* Sn2SSe (Pmn21): rVV10 volume 27 Å³ per atom
* theta-CuGa2 (P4/mmm), biaxially strained by +4.5% in the (001) plane: r2SCAN lowest optical phonon at the zone centre (negative if imaginary) 82.33 cm⁻¹
* Ca2TiMoO6 (I4/m): PBE (remark: doubtful) largest spin moment on one atom 0.230 μB
* hexagonal hafnium molybdenum nitride HfMoN2 (P-6m2): PBEsol volume 11 Å³ per atom